Compound & Symmetry & System & Theory & Remark & Result \\
\hline
Ba$_3$BiO$_9$Sn$_2$ & No. 164 & point defect Bi$_{\mathrm{Sn}}^{0}$, 30-atom cell, chemical potentials of the pure elements & LDA & doubtful: it includes the strain energy of another functional's geometry & formation enthalpy 2.42 eV \\
Sr2MgIn7 & P-4m2 & neutral C interstitial, 30-atom cell, from the pure elements & vdW-DF & doubtful: it includes the strain energy of another functional's geometry & formation enthalpy 3.23 eV \\
Ca$_2$Ga$_3$Ir$_4$Sn & No. 115 & point defect V$_{\mathrm{Ir}}^{0}$ (site 1 of 3), 30-atom cell, chemical potentials of the pure elements & PET-MAD-S 1.6 (machine-learned potential) & - & formation enthalpy 0.76 eV \\
TiCu2Al & Fm-3m & Sn substituting for Al, 1 in 8 & r2SCAN & - & substitution energy E$_{sub}$ 0.99 eV \\